{"compound": "Hf3CS3", "space_group": "P21/m, monoclinic", "method": "r2SCAN, with independent particles", "Im(ñ) of the film at 365 nm": 1.52, "real part of the film's complex refractive index at 365 nm": 2.46}